DFT results

At the HSE06 level, CdMgHgZnS4 [C2, #5] shows a computed E_gap of 2.35 eV.

At the vdW-DF3-opt1 level, Y3Zn2Ga4 [C2/m, #12] shows a DOS near EF (about ±0.4 eV) of 0.507 states/eV per atom.

At the PET-OMat-S (machine-learned potential) level, a neutral vacant Au site (VAu) in Li2AuGe [F-43m, #216] (32 atoms per supercell, pure elements as reference) shows a defect formation energy of 1.63 eV.

According to r²SCAN+SOC, an Y3PdAl5(10-10) slab [P-62m, #189] (18.1 Å slab) has a DOS near EF (about ±0.2 eV) of 0.524 states/eV per atom.

At the HISS level, a MnRh2Ga(1 1 0) slab [Fm-3m, #225] (6.3 Å slab) shows a total magnetic moment per atom of 1.29 μB per atom.

At the LDA level, neutral H in an interstitial position (H_i) in Sb4Se3 [R-3m, #166] (28-atom simulation cell) shows a computed energy gap between occupied and unoccupied states of 0.000 eV.

At the HSE06 level, a Pd2NiAu(11-20) slab [R-3m, #166] (9.6 Å slab) shows a work function Φ of 4.59 eV.

According to PET-OMat-S (machine-learned potential), HfPd5In4 [P4/mmm, #123] has an atomic volume of 18.3 Å³ per atom.

According to PBEsol, a (110) film of Ti2NbRu3 (~9 Å thick ({110} of the parent cubic lattice), outermost Ru replaced by Ir) has a DOS near EF (about ±0.2 eV) of 0.521 states/eV per atom.

At the vdW-DF-cx level, Ta substituting for W in hP12-WB2 [P63/mmc] (1 in 16) shows a DOS near EF (about ±0.4 eV) of 0.264 states/eV per atom.

At the MACE-MPA-0 (machine-learned potential) level, an Y dopant on a La site (YLa) in La2Au4ZnGa3 [C222, #21] (1 in every 6 substituted) shows a ΔE_sub of 0.47 eV.

At the r²SCAN level, a Ca2RhN2(0 0 1) slab [I4/mmm, #139] (18.4 Å slab) shows a work function Φ of 2.51 eV.